Formula, Space group, System, Method, Remark, Result
A-lanthana, -, "cobalt-for-lanthanum substitution, charge -1, spin 3/2, about C3v symmetry, nucleus: O with 1 Co at 2.08 Å and 4 La at 2.33 to 3.24 Å, 2.08 Å from the atom with the most spin", DD-PBE0 on HSE06 geometries, -, ¹⁷O isotropic hyperfine coupling constant -11.3 MHz; uniaxial hyperfine constant b of the oxygen-17 nucleus (A∥ = a + 2b) -2.89 MHz; e²qQ/h for ¹⁷O -2.71 MHz; site spin magnetisation (Voronoi-cell integration) 0.057 electrons
IGZO, P2/m, "nitrogen-for-oxygen substitution complexed with a vacant indium site, Ga and Zn ordered in rows, charge -1, spin 1/2, on the In site with 6 O at a mean 2.19 Å and the O site with 1 Ga and 3 In at a mean 2.15 Å, about C1 symmetry, nucleus: O with 2 Ga at 1.88 to 1.95 Å and 2 Zn at 2.00 to 2.25 Å, 2.72 Å from the atom with the most spin", PBEsol on HSE06 geometries, this charge is never the stable one, ¹⁷O isotropic hyperfine coupling constant -16.4 MHz; uniaxial hyperfine constant b of the oxygen-17 nucleus (A∥ = a + 2b) -5.35 MHz; e²qQ/h for ¹⁷O 4.24 MHz; site spin magnetisation (Voronoi-cell integration) 0.032 electrons
α-aluminum oxide, R-3c, "germanium-for-aluminum substitution complexed with a magnesium-for-aluminum substitution, charge +1, spin 1/2, about C1 symmetry, nucleus: O with 3 Al at 1.85 to 2.22 Å and 1 Mg at 2.01 Å, with the most spin", PBEsol on HSE06 geometries, "HSE06, which gave the structure, may spread the hole too far", ¹⁷O isotropic hyperfine coupling constant -17.7 MHz; uniaxial hyperfine constant b of the oxygen-17 nucleus (A∥ = a + 2b) -66.0 MHz; e²qQ/h for ¹⁷O -7.19 MHz; site spin magnetisation (Voronoi-cell integration) 0.427 electrons
monoclinic hafnia, -, "silicon-for-hafnium substitution complexed with a tungsten-for-hafnium substitution, charge -1, spin 1/2, about C1 symmetry, nucleus: O with 1 W at 2.06 Å and 2 Hf at 2.09 to 2.14 Å, 2.06 Å from the atom with the most spin", HSE06, may be spin-contaminated, ¹⁷O isotropic hyperfine coupling constant 51.1 MHz; uniaxial hyperfine constant b of the oxygen-17 nucleus (A∥ = a + 2b) 6.58 MHz; e²qQ/h for ¹⁷O -2.20 MHz; quadrupolar asymmetry parameter η_Q 0.33; site spin magnetisation (Voronoi-cell integration) 0.017 electrons; s-orbital spin population in the atom's PAW sphere -0.006 electrons
magnesia, -, "titanium-for-magnesium substitution complexed with a vacant magnesium site, charge -2, spin 1, about C2v symmetry, nucleus: O with 6 Mg at 2.07 to 2.18 Å, 4.7 Å from the atom with the most spin, mean of 4 alike", PBEsol on HSE06 geometries, -, ¹⁷O isotropic hyperfine coupling constant -1.50 MHz; uniaxial hyperfine constant b of the oxygen-17 nucleus (A∥ = a + 2b) -0.13 MHz; e²qQ/h for ¹⁷O 0.25 MHz; site spin magnetisation (Voronoi-cell integration) 0.001 electrons
m-zirconium dioxide, -, "tungsten-for-zirconium substitution, charge 0, spin 1, about C1 symmetry, nucleus: O with 1 W at 2.15 Å and 3 Zr at 2.16 to 2.27 Å, 2.15 Å from the atom with the most spin", HSE06, -, ¹⁷O isotropic hyperfine coupling constant 0.74 MHz; uniaxial hyperfine constant b of the oxygen-17 nucleus (A∥ = a + 2b) 2.14 MHz; e²qQ/h for ¹⁷O -1.98 MHz; quadrupolar asymmetry parameter η_Q 0.39; site spin magnetisation (Voronoi-cell integration) 0.061 electrons; local p-channel spin population (PAW-sphere projection) 0.014 electrons
anatase titania, I41/amd, "nitrogen-for-oxygen substitution complexed with an yttrium-for-titanium substitution, charge -1, spin 1/2, about C2v symmetry, nucleus: O with 3 Ti at 1.92 to 1.98 Å, 2.93 Å from the atom with the most spin, mean of 2 alike", HSE06, this charge is never the stable one, ¹⁷O isotropic hyperfine coupling constant 0.30 MHz; uniaxial hyperfine constant b of the oxygen-17 nucleus (A∥ = a + 2b) -0.37 MHz; e²qQ/h for ¹⁷O -1.76 MHz; quadrupolar asymmetry parameter η_Q 0.76; site spin magnetisation (Voronoi-cell integration) -0.002 electrons; local p-channel spin population (PAW-sphere projection) -0.001 electrons
cassiterite (stannic oxide), -, "silver-for-tin substitution, charge -1, spin 1, about D2h symmetry, nucleus: O with 2 Sn at 2.02 Å and 1 Ag at 2.14 Å, 2.14 Å from the atom with the most spin, mean of 4 alike", r2SCAN on HSE06 geometries, in a test radical the isotropic part was over 25% off the all-electron value, ¹⁷O isotropic hyperfine coupling constant -40.1 MHz; uniaxial hyperfine constant b of the oxygen-17 nucleus (A∥ = a + 2b) -14.9 MHz
HZO, Pc, "gallium-for-hafnium substitution complexed with a vacant oxygen site, polar orthorhombic phase, Hf and Zr in alternate (001) planes, charge -2, spin 1/2, on the O site with 2 Hf and 1 Zr at a mean 2.11 Å, about C1 symmetry, nucleus: O with 1 Hf at 2.02 Å and 2 Zr at 2.03 to 2.11 Å, 5.68 Å from the atom with the most spin", PBEsol on HSE06 geometries, -, ¹⁷O isotropic hyperfine coupling constant -8.80 MHz; uniaxial hyperfine constant b of the oxygen-17 nucleus (A∥ = a + 2b) -1.19 MHz; e²qQ/h for ¹⁷O -1.03 MHz; site spin magnetisation (Voronoi-cell integration) 0.018 electrons
rutile GeO2, P42/mnm, "Al on Ge's site next to a vacancy of O, charge 0, spin 1/2, about C2v symmetry, nucleus: O with 3 Ge at 1.88 to 1.91 Å, 3.28 Å from the atom with the most spin, mean of 4 alike", HSE06, this charge is never the stable one, ¹⁷O isotropic hyperfine coupling constant -6.01 MHz; uniaxial hyperfine constant b of the oxygen-17 nucleus (A∥ = a + 2b) -1.22 MHz; e²qQ/h for ¹⁷O 7.92 MHz; quadrupolar asymmetry parameter η_Q 0.07; site spin magnetisation (Voronoi-cell integration) 0.007 electrons; s-orbital spin population in the atom's PAW sphere 0.001 electrons
HfSiO4, I41/amd, "P on Si's site next to P on Si's site, charge -1, spin 1/2, about C1 symmetry, nucleus: O with 1 P at 1.72 Å and 2 Hf at 2.11 to 2.12 Å, 1.72 Å from the atom with the most spin, the higher in isotropic coupling's size of 2 such", HSE06, this charge is never the stable one, ¹⁷O isotropic hyperfine coupling constant -105 MHz; uniaxial hyperfine constant b of the oxygen-17 nucleus (A∥ = a + 2b) -17.2 MHz; e²qQ/h for ¹⁷O -3.87 MHz; quadrupolar asymmetry parameter η_Q 0.75; site spin magnetisation (Voronoi-cell integration) 0.114 electrons; s-orbital spin population in the atom's PAW sphere 0.012 electrons
β-gallium(III) oxide, -, "palladium-for-gallium substitution, charge 0, spin 1/2, on the Ga site with 6 O at a mean 2.00 Å, about C1 symmetry, nucleus: O with 3 Ga at 1.88 to 2.10 Å and 1 Pd at 2.06 Å, 2.06 Å from the atom with the most spin", DD-PBE0 on HSE06 geometries, -, ¹⁷O isotropic hyperfine coupling constant -20.4 MHz; uniaxial hyperfine constant b of the oxygen-17 nucleus (A∥ = a + 2b) -4.77 MHz; e²qQ/h for ¹⁷O -2.94 MHz; site spin magnetisation (Voronoi-cell integration) 0.024 electrons